DFT results

AgFeZr2F11 (silver iron zirconium fluoride) (No. 12) | r2SCANh | theoretical energy separation between the highest filled and lowest empty states: 2.840 eV | maximum spin magnetic moment on a single atom: 3.609 Bohr magnetons
α-copper gallium oxide, Ru_Ga, 25% Ru | DFT (r2SCAN) | theoretical energy separation between the highest filled and lowest empty states: 0.278 eV
ordered In0.75Al0.25As (No. 115), In_i^0, 32-atom cell | DFT (PBEsol) | theoretical energy separation between the highest filled and lowest empty states: 0.000 eV
Ru-Sn compound Ru3Sn7 (No. 229), Cd_Sn (4-fold site), 1 in 28 | DFT (r2SCAN) | theoretical energy separation between the highest filled and lowest empty states: 0.000 eV
Sn3Ge4S3Se4 (No. 8), Li_Ge (site 2 of 4), 1 in 12 | hybrid DFT (HSE06) | theoretical energy separation between the highest filled and lowest empty states: 0.000 eV
YScAlN3 (P3m1), neutral N vacancy (site 2 of 6), 48-atom cell | hybrid DFT (HSE06) | theoretical energy separation between the highest filled and lowest empty states: 0.000 eV
RuAl2 (Fddd), Nb substituting for Ru, 1 in 8 | DFT (PBEsol) (remark: doubtful: the moment doesn't fit the electron count, so bands are partly filled on this k-mesh) | theoretical energy separation between the highest filled and lowest empty states: 0.000 eV
Mg2TaN3 (magnesium tantalum nitride) (No. 15), Si_N (next to 3 Mg and 2 Ta), 1 in 24 | hybrid DFT (HSE06) | theoretical energy separation between the highest filled and lowest empty states: 0.885 eV | net spin magnetization integrated over the cell: 1 Bohr magnetons | maximum spin magnetic moment on a single atom: 0.114 Bohr magnetons
Bi2Sb2SeTe5 (No. 12), Sb_Te^0 (next to 3 Bi), 40-atom cell | r2SCAN+D3(BJ) | theoretical energy separation between the highest filled and lowest empty states: 0.000 eV
LaCuW2O8 (lanthanum copper tungsten oxide) (No. 2), P_O (site 7 of 8), 1 in 16 | DFT (r2SCAN) | theoretical energy separation between the highest filled and lowest empty states: 0.628 eV
ScIn4AlN6 (P3m1), Cd substituting for In (site 4 of 4), 1 in 16 | DFT-LDA | theoretical energy separation between the highest filled and lowest empty states: 0.000 eV
FrAu2As (francium gold arsenide) (No. 11), Sn_As, 1 in 8 | hybrid DFT (HSE06) | theoretical energy separation between the highest filled and lowest empty states: 0.000 eV
MgCd7Se4Te4 (No. 156) | DFT-LDA | theoretical energy separation between the highest filled and lowest empty states: 0.020 eV
RbNiC2N2Cl (I4/mmm), neutral C-on-Cl antisite, 28-atom cell | DFT (PBEsol) (remark: doubtful: the moment doesn't fit the electron count, so bands are partly filled on this k-mesh) | theoretical energy separation between the highest filled and lowest empty states: 0.000 eV
W3Se2Te4 (No. 156), N_Se (site 2 of 2), 1 in 8 | rVV10 (remark: doubtful: the moment doesn't fit the electron count, so bands are partly filled on this k-mesh) | theoretical energy separation between the highest filled and lowest empty states: 0.000 eV
Sn2Si3C2Ge3 (C2), In substituting for Sn, 1 in 6 | r2SCAN+rVV10 | theoretical energy separation between the highest filled and lowest empty states: 0.000 eV
chalcopyrite ZnGeSb2 (No. 122), Cd_Zn, 1 in 8 | DFT (PBEsol) | theoretical energy separation between the highest filled and lowest empty states: 0.000 eV
graphite (carbon) (No. 194), Be_C (site 1 of 2), 1 in 48 | mBJ | theoretical energy separation between the highest filled and lowest empty states: 0.000 eV
AuAsO3 (No. 12), F_O (2-fold site), 1 in 24 | hybrid DFT (HSE06) | theoretical energy separation between the highest filled and lowest empty states: 0.000 eV
YSb7 (yttrium antimonide) (No. 6), far pair | DFT (r2SCAN) | theoretical energy separation between the highest filled and lowest empty states: 0.000 eV
Sr3MoO6 (strontium molybdenum oxide) (No. 148), La_Sr, 1 in 12 | DD-RSH-CAM | theoretical energy separation between the highest filled and lowest empty states: 3.231 eV | net spin magnetization integrated over the cell: 1 Bohr magnetons | maximum spin magnetic moment on a single atom: 0.616 Bohr magnetons
Y7FeI12 (yttrium iron iodide) (No. 148) | DFT (PBEsol) | theoretical energy separation between the highest filled and lowest empty states: 0.000 eV
pyrite-type PbO2 (Pa-3), Pt substituting for Pb, 1 in 8 | hybrid DFT (HSE06) | theoretical energy separation between the highest filled and lowest empty states: 0.090 eV
Ga7AlAs2Sb6 (No. 8), V_As^0 (next to 4 Ga), 32-atom cell | vdW-DF (remark: doubtful: the result may owe much to the strain of another method's geometry) | theoretical energy separation between the highest filled and lowest empty states: 0.000 eV
Ga6N2P3As (No. 156), Se_As, 1 in 4 | DFT (PBEsol) | theoretical energy separation between the highest filled and lowest empty states: 0.000 eV
In6AlSb7 (Cm), Sn substituting for In (site 4 of 6), 1 in 18 | BEEF-vdW | theoretical energy separation between the highest filled and lowest empty states: 0.000 eV
Ga5Al3As7Sb (Pm), neutral As vacancy (site 2 of 7), 32-atom cell | AK13 | theoretical energy separation between the highest filled and lowest empty states: 0.000 eV
Co2AsO4Cl (No. 11), Ge_As, 1 in 4 | HISS | theoretical energy separation between the highest filled and lowest empty states: 2.062 eV | net spin magnetization integrated over the cell: 25 Bohr magnetons | maximum spin magnetic moment on a single atom: 3.082 Bohr magnetons
Rb3MnH5 (rubidium manganese hydride) (No. 140), Cr_Mn, 1 in 4 | hybrid DFT (HSE06) (remark: not the ground state) | theoretical energy separation between the highest filled and lowest empty states: 1.776 eV | net spin magnetization integrated over the cell: 19 Bohr magnetons | maximum spin magnetic moment on a single atom: 4.391 Bohr magnetons
NbAs2 (C2/m) | r2SCAN+rVV10 | theoretical energy separation between the highest filled and lowest empty states: 0.000 eV
Ag3CuIn4Te8 (silver copper indium telluride) (No. 81), Cd_In (site 2 of 3), 1 in 8 | AM05 | theoretical energy separation between the highest filled and lowest empty states: 0.000 eV | theoretical widest band gap in the vicinity of the Fermi level: 0.235 eV
Cd3Hg3S4Te2 (No. 156), As_Te (site 1 of 2), 1 in 6 | HISS | theoretical energy separation between the highest filled and lowest empty states: 0.000 eV